Computed values

We ran rev-vdW-DF2 with spin-orbit coupling on an AP-stacked WSe2/MoSe2 vdW heterobilayer (bottom → top, AbA CbC) (sites labeled bottom to top, uppercase for anions, layers strained to the same lattice parameter, carriers induced equally by top and bottom gates, Fermi-Dirac occupations at 300 K, frozen geometry) (remark: not checked against measurements) and found that its electronic free energy relative to AbA BaB stacking with 3×10¹³ electrons per cm² is 26.28 meV per unit cell.